Mg2RhAl3 (R-3m) / PBEsol / volume: 16.6 Å³ per atom
L12 CrPd3, +6.75% shear deformation between [110] and [001] / r2SCAN+rVV10 (remark: not the ground state) / calculated band gap: 0.00 eV
sulvanite-type copper vanadium telluride (P-43m, cubic) / PBEsol / bulk modulus: 36 GPa
Al7As6Sb (R3m, rhombohedral) / PBEsol (remark: without LO-TO splitting) / highest zone-center phonon: 383 cm⁻¹
Zr2CuZn6 (P6/mmm, hexagonal) / PET-OMAD-S (machine-learned potential) / elastic constant C44: 31.89 GPa / Poisson's ratio (Hill average): 0.324 / longitudinal speed of sound in a polycrystal: 4.463 km/s / transverse speed of sound in a polycrystal: 2.278 km/s / elastic Debye temperature: 305.6 K
MgCdTe2 (Pmn21) / r2SCAN / volume: 34.5 Å³ per atom
AuAlTe2 (I-42d, tetragonal) / HSE06 / electron effective mass: 0.09 electron masses
HfSn2S3Se3 (P3m1, trigonal) / TM / hole mass (harmonic mean over directions): 0.338 m_e
YZr2N3 (P-3m1, trigonal) / HISS / bulk modulus: 248 GPa
NaICl2 (P63/mmc, hexagonal) / SCAN+rVV10 / hole mass (harmonic mean over directions): 1.326 m_e
B2 CoAl (Pm-3m), +2% biaxial strain in the (111) plane / LDA / lowest optical phonon at the zone centre (negative if imaginary): 316.9 cm⁻¹
AgCuAl2Te4 (I-42m, tetragonal) / LDA / bulk modulus: 60 GPa
TaRh2 (Cmcm) / PBEsol+SOC / density of states within about 0.2 eV of the Fermi level: 0.813 states/eV per atom
CaAs2 (P21/m) / MACE-MPA-0 (machine-learned potential) (remark: without LO-TO splitting) / highest zone-center phonon: 188 cm⁻¹
copper selenophosphate (P-43m, cubic) / rSCAN / formation energy: -0.17 eV per atom
BaSrAuAs (F-43m) / HSE06 / volume: 29.9 Å³ per atom